Calculated properties

tetragonal PbTiO<sub>3</sub>(001) film (space group P4mm) between two short-circuited SrO-terminated SrRuO<sub>3</sub>(001) electrodes, 17 cation planes thick, ending in TiO2, cubic perovskite SrRuO3 strained to fit the film, abrupt single-domain model, with Nb in place of all the outermost cations at its top interface, polarized away from the top interface, reached by spontaneous reversal from the opposite polarity, planes counted from the interface that the polarization points away from; r²SCAN+rVV10 (remark: not checked against measurements); out-of-plane polar cation-anion offset in cation plane 1: 0.15 Å; out-of-plane polar cation-anion offset in cation plane 2: 0.44 Å; out-of-plane polar cation-anion offset in cation plane 3: 0.30 Å; out-of-plane polar cation-anion offset in cation plane 4: 0.41 Å; out-of-plane polar cation-anion offset in cation plane 5: 0.30 Å; out-of-plane polar cation-anion offset in cation plane 6: 0.41 Å
m-hafnia, complex formed by C substituting for O and Y substituting for Hf, charge 0, spin 1/2, on the O site with 3 Hf at a mean 2.08 Å, about C1 symmetry, nucleus: Hf with 7 O at 2.05 to 2.22 Å, 3.09 Å from the atom with the most spin; PBEsol on HSE06 geometries; net spin on the atom (in its Voronoi cell): 0.009 electrons
A-lanthana, Fe substituting for La, charge +1, spin 3, about Cs symmetry, nucleus: O with 1 Fe at 1.91 Å and 3 La at 2.50 to 2.62 Å, 1.91 Å from the atom with the most spin; HSE; net p spin on the atom (in its PAW sphere): 0.144 electrons
β-Si<sub>3</sub>N<sub>4</sub>(0001) slab capped with 6.0 NH<sub>2</sub>/nm² and 6.0 NH/nm², etch step (*N)2(*NH)Si(SH) + HCl(g) → (*N)2(*NH)SiCl + H2S(g) (HCl replacing SH), 1.50 nm² cell; r²SCAN+rVV10 (remark: the saddle may be that of another motion); zero-point correction to the transition-state energy (relative to the separated reactants): 0.00 eV
diamond-cubic Ge in Fd-3m, As on Ge's site next to C on Ge's site, net spin 1 μB at charge 0 and 0 μB at charge -1; HSE (remark: the pair isn't bound at some charges; such barriers missed their lab check, and real ones can be far lower); Marcus capture barrier (electron capture at charge 0): 0.01 eV; Marcus capture barrier (hole capture at charge -1): 0.43 eV
the reaction Ir(Me-amd)(CO)2* → Ir(CH3NC(CH3)NCH2)(CO)2* + H* on Ir(111) precovered with 5.0 C2H5 per nm², 1.61 nm² cell, Me-amd: N,N'-dimethylacetamidinate; rev-vdW-DF2; C-H distance in the transition state (breaking bond): 2.02 Å; magnitude of the transition state's imaginary frequency (rigid slab): 99 cm-1; net Bader charge on the adsorbate in the transition state: 0.16 e; zero-point correction to the forward barrier: -0.16 eV
silanol-terminated SiO<sub>2</sub> (α-cristobalite, (101) face) with 4.9 single ≡Si–OH sites per nm², surface O atom (bonded to Si, and to Ga of the adsorbate; 0.3 Å below the adsorbate-free surface's top heavy atom) beside the adsorbed product of the step O-Ga(NMe2)2* + H → O-Ga(NMe2)(NMeCH2)* + H2 (earlier: Ga(NMe2)3 monomer binds at O-H and loses NMe2 as HNMe2), coverage 0.61 per nm²; r²SCAN ΔSCF on r²SCAN+rVV10 geometries (remark: its lab check passed, but had no case like this; the product may have lower forms); core-level O 1s binding energy (from the vacuum level of the adsorbate-free surface, calibrated to one measured line): 536.84 eV; core-level O 1s binding-energy shift (relative to the substrate's own line): -1.13 eV; initial-state part of the O 1s shift (relative to the substrate's own line): -0.69 eV; final-state (screening) part of the O 1s shift (relative to the substrate's own line): -0.44 eV
In atom inserted into amorphous Ru<sub>37</sub>Ta<sub>37</sub>N<sub>26</sub>, relaxed from the largest voids, mean over sites; PBEsol on r²SCAN geometries (remark: the same calculation in r2SCAN missed its lab check; a learned potential made the glass; single hops understate the barrier to diffusion); barrier of the easiest single hop: 1.82 eV; solution energy at the easiest hop's saddle (against bulk In): 3.32 eV
unfunctionalized NiAl(110), ordered monolayer of the phosphonic acid C18H39O3P (R-PO(OH)2 → RPO3* + H2, R = octadecyl); BEEF-vdW on rev-vdW-DF2 geometries (remark: this kind of calculation missed its lab check; at one density or more, the molecules pull a cation off the surface, and may etch it); packing density with the lowest energy per molecule (out of 3.46 and 4.33): 3.46 molecules/nm²
gas-phase reaction Ga(C<sub>2</sub>H<sub>5</sub>)<sub>2</sub>Cl + HCl → Ga(C<sub>2</sub>H<sub>5</sub>)Cl<sub>2</sub> + C<sub>2</sub>H<sub>6</sub>; PBE0-D3(BJ)//ωB97X-D3(BJ) (remark: the same calculation in ωB97M-V missed its lab check on activation energies); activation enthalpy at 298 K (from separated reactants, singlet path): 18.8 kJ/mol
Si dangling bond (backed by one Ge, one O and one Si) with P in place of the Si near the interface of HfO2/SiO2 on Si0.5Ge0.5(001) strained to Si, 0.4 Å into the Si0.5Ge0.5 from interface 4, the lower (001) face of Si0.5Ge0.5 against SiO2; HSE (remark: one site in one model); net spin moment (charge state 0): 0.00 μB; length of the P atom's shortest bond, to O (charge state 0): 1.632 Å; intrinsic atomic orbital (IAO) charge of the P atom (charge state 0): 0.39 e
Ta2C in P-3m1, B migration by the interstitial mechanism, in the slowest direction, along [001]; r²SCAN+rVV10 + harmonic transition-state theory on rescaled r²SCAN geometries and vibrations (remark: not checked against measurements; one saddle of the network is mostly a move of host atoms, with an assumed prefactor; a lower path may have been missed); log10 of the diffusivity in m²/s (100 °C): -57.9; log10 of the diffusivity in m²/s (400 °C): -34.9; log10 of the diffusivity in m²/s (800 °C): -24.3; activation energy of diffusion (Arrhenius slope at 400 °C): 3.82 eV; log10 of the diffusion prefactor D0 in m²/s (400 °C): -6.3
interstitial H atom close to the interface of amorphous HfO<sub>2</sub> with single-layer WSe<sub>2</sub>, 0.4 Å into the monolayer WSe2 from interface 2, bonded to 1 O at charge +1, bonded to 1 Hf at charge -1; HSE06+D3(BJ) (remark: one site in one model; this method missed its lab check); isotropic W-183 hyperfine coupling of the atom with the most spin (charge state 0): 36.5 MHz
Mo(110), with half a layer of O in threefold hollows (2×1), N atom (bonded to 2 C and Hf; one of 2 alike) of intact adsorbed Hf(NEtMe)4, coverage 0.55 per nm²; r²SCAN+rVV10 (remark: at best metastable, as a reacted form is lower); shortest bond length N-C: 1.45 Å; longest bond length N-C: 1.47 Å; bond length N-Hf: 2.08 Å; height above the adsorbate-free surface's top heavy atom: 2.8 Å
V_O–N complex near the a-HfO<sub>2</sub>/a-In<sub>3</sub>GaZn<sub>2</sub>O<sub>8</sub> interface, 0.5 Å into the amorphous In3GaZn2O8 from interface 1; HISS (remark: one site in one model; shallow levels aren't counted; the passivant doesn't stay bonded at the defect; includes a wider rearrangement of the stack; a more oxidized form may be more stable); stable charge with the Fermi level at the VBM of amorphous In3GaZn2O8: 5 e
non-crystalline In–Ga–Zn oxide with [In]:[Ga]:[Zn] = 4:1:1, O atom (bonded to 4 In at 2.14 to 2.25 Å), defect-free, quenched sample 6; r²SCAN (remark: such values missed their lab check; a learned potential made the glass); quadrupole coupling C_Q of ¹⁷O: 1.75 MHz; field-gradient asymmetry η: 0.74
rhodium aluminide in Pm-3m, Na diffusion via vacancies, on Rh's site, paired with a vacancy of Rh; RPBE on r²SCAN geometries (remark: not checked against measurements); solute-vacancy binding energy (positive if they attract): 0.13 eV
HfSSe (Se-Hf-S from the bottom) on GaSe bilayer in AbbA AcB stacking, sites lettered from the bottom, anions in capitals, strained to a common lattice; optB86b-vdW (remark: not checked against measurements); electrostatic potential step (vacuum above minus below): -62.8 mV
amorphous In-Ga-Zn oxide (In:Ga:Zn = 2:1:3), In atom (bonded to 6 O; 3.78 Å from the defect) at an O vacancy holding one H (charge -1; as H on metal; the missing O was bonded to 2 In and 1 Ga; nearest metals Ga at 2.0 Å, In at 2.4 Å, In at 2.4 Å, Zn at 3.1 Å and Ga at 3.1 Å); LAK on r²SCAN geometries (remark: such values missed their lab check, which had only other elements; a learned potential made the glass; it may ionize in a larger cell; metals trap two of the electrons, and in HSE06 such forms are almost never as stable as charge +1; includes a lasting rearrangement of the glass); quadrupole coupling C_Q of ¹¹⁵In: 171 MHz
bare cubic TaN(100), distorted, etch step *NH2 + *NH → *N + NH3(g) (NH3 forming from NH2 and a neighbouring NH; once the site has reacted with 3 HCl), 1.54 nm² cell; RPBE//r²SCAN+rVV10 (remark: not checked against measurements; a higher saddle may lie on the way; its electronic state is in doubt; other bonds change too; the ideal slab's distortion is peculiar to this cell; the initial surface may have a lower form; the reference surface relaxed to a lower form; the saddle covers only a later part of the step; the saddle covers only part of the step); reverse barrier (from the adsorbed products): 1.32 eV
MgO in Fm-3m, Na on Mg's site next to Ti on Mg's site, charge 0, spin 1/2, about Cs symmetry, nucleus: O with 1 Ti at 1.98 Å, 4 Mg at 2.04 to 2.22 Å and 1 Na at 2.24 Å, 1.98 Å from the atom with the most spin; r²SCAN on HSE06 geometries; quadrupole coupling eQVzz/h of ¹⁷O: 1.16 MHz; net spin on the atom (in its Voronoi cell): -0.007 electrons
indium gallium oxide (amorphous, 1 In per 1 Ga), Ga atom (with a share of the trapped electrons; neighbours O at 1.89, 1.89 and 1.96 Å; nearest metal Ga at 2.66 Å; 1.53 Å from the defect) at an O vacancy (charge 0; the missing O was bonded to 3 Ga; nearest metals Ga at 1.5 Å, Ga at 1.6 Å, Ga at 2.4 Å, In at 3.4 Å and Ga at 3.4 Å); r²SCAN (remark: such values missed their lab check; a learned potential made the glass; the sign means little, as η is near 1); quadrupole coupling C_Q of ⁷¹Ga: 14.5 MHz; field-gradient asymmetry η: 1
non-crystalline In–Ga–Zn oxide with [In]:[Ga]:[Zn] = 1:1:4, O atom (bonded to 4 Zn; 3.81 Å from the defect) at interstitial H (charge -1; as H on metal; nearest metals Zn at 1.6 Å, Zn at 1.8 Å, Zn at 2.7 Å, Zn at 3.0 Å and Ga at 3.1 Å); r²SCAN (remark: such values missed their lab check; a learned potential made the glass; usually not the lowest form at this charge); quadrupole coupling C_Q of ¹⁷O: 1.92 MHz; field-gradient asymmetry η: 0.74
a single Nb adatom on TiN(111), with a full layer of O in the places of the next N, unreacted with the surface; RPBE (remark: the same calculation in r2SCAN+rVV10 missed its lab check; an idealized termination); binding energy against the free atom (positive if bound): 4.71 eV
non-crystalline In–Ga–Zn oxide with [In]:[Ga]:[Zn] = 3:2:1, In atom (with a share of the trapped electrons; neighbours O at 2.14, 2.19, 2.20 and 2.29 Å; nearest metal Ga at 2.58 Å; 1.57 Å from the defect) at an O vacancy (charge 0; the missing O was bonded to 1 In, 2 Ga and 1 Zn; nearest metals In at 1.6 Å, Ga at 1.6 Å, Ga at 2.7 Å, Zn at 3.1 Å and Ga at 3.2 Å); r²SCAN (remark: not checked against measurements; a learned potential made the glass; the structure isn't a minimum in HSE06; with the core hole its sign may differ); initial-state In 1s binding-energy shift (relative to its element's mean in the defect-free film): 0.12 eV; initial-state In 1s binding-energy shift (relative to the same atom without the defect): 0.15 eV
Rh(MeCp)(chd) adsorbed on Rh(211) precovered with 7.9 NH per nm², 1.78 nm² cell, chd: 1,3-cyclohexadiene; r²SCAN+rVV10//rev-vdW-DF2 (remark: the same calculation in rev-vdW-DF2 missed its lab check on clean surfaces; an adsorbate's ring lies on the surface, and has nearly left its metal; the slab's lower magnetic state isn't used; it binds differently on the clean surface); change in adsorption energy from the clean surface (positive if weaker): 2.45 eV
bare Ga<sub>2</sub>O<sub>3</sub>(010) in its β phase, ordered monolayer of the alcohol C4H10O (R-OH → RO* + H*, R = butyl, H* on a surface anion), 4.37 molecules per nm², 3 per cell; optB88-vdW on rev-vdW-DF2 geometries (remark: this kind of calculation missed its lab check; such changes were mostly too negative; includes a rearrangement of the surface); change in work function on coating (the step in the vacuum level, with no band bending): -1.26 eV
pseudomorphic Si0.75Ge0.25 on Si(001), Si atom (bonded to 3 Si at 2.35 to 2.49 Å; 2.1 Å from the defect's centre; 7.5 Å into the Si0.75Ge0.25 from the other interface) at a Si vacancy (charge 0; 7.6 Å into the Si0.75Ge0.25 from the interface) in a stack; HSE06 ΔSCF (remark: atoms' shifts narrowly missed their lab check; one small model of the interface; the frozen core made Si's shifts 12% too large in test molecules); core-level Si 2p binding-energy shift (relative to the same atom without the defect): -0.01 eV
amorphous Ga-Zn oxide (Ga:Zn = 1:5), O atom (bonded to 1 Ga and 2 Zn; 3.04 Å from the defect) at an O vacancy holding one H (charge -1; as H on metal; the missing O was bonded to 4 Zn; nearest metals Zn at 1.9 Å, Zn at 2.0 Å, Zn at 2.1 Å, Zn at 2.2 Å and Zn at 3.4 Å); r²SCAN (remark: not checked against measurements; a learned potential made the glass; it may ionize in a larger cell; metals trap two of the electrons, and in HSE06 such forms are almost never as stable as charge +1; without the cell's charged background, about 0.2 eV higher per unit of positive charge; with the core hole its sign may differ); initial-state O 1s binding-energy shift (relative to its element's mean in the defect-free film): -0.29 eV; initial-state O 1s binding-energy shift (relative to the same atom without the defect): -0.07 eV
non-crystalline In–Ga–Zn oxide with [In]:[Ga]:[Zn] = 5:1:3, O atom (bonded to 3 In and 1 Zn; 3.80 Å from the defect) at an O vacancy with one H 3.7 Å away (charge +1; as H on metal; the missing O was bonded to 3 In and 1 Zn; the metals nearest to the vacant site are Zn at 1.6 Å, In at 2.1 Å, In at 2.6 Å, Zn at 3.0 Å and In at 3.0 Å); HSE06 on r²SCAN geometries (remark: such values missed their lab check; a learned potential made the glass); quadrupole coupling C_Q of ¹⁷O: 2.75 MHz
amorphous InGaZnO4 with 6.9 OH per nm², band of the O-H stretch of OH bonded to Ga (one mode per cell) at the reacting site after the step O-SiH2(NHtBu)* + H2O → O-SiH2(OH)* + tBuNH2 (earlier: SiH2(NHtBu)2 binds at O-H and loses NHtBu as tBuNH2), 1.2 nm² cell; r²SCAN+rVV10 (remark: such values missed their lab check in r2SCAN+rVV10; one small patch, and a learned potential made the glass; the product may have lower forms); harmonic wavenumber: 3795 cm-1; anharmonic wavenumber (Morse estimate): 3609 cm-1; harmonic wavenumber with D in place of H: 2763 cm-1
first transition state in the aqueous cleavage of the Si-H bond of SiH3-H by HF2⁻ with NH4⁺, 3 further explicit waters, etchant at 1 mol/L, its parts already together, associative path; at this point: Si-F forms and 2 H transfers; B3LYP-D4/C-PCM; Si-H distance (bond to the leaving group): 1.482 Å; magnitude of the imaginary frequency: 163 cm-1; Si-F distance (forming bond): 2.154 Å; angle between the forming bond and the bond to the leaving group: 81 degrees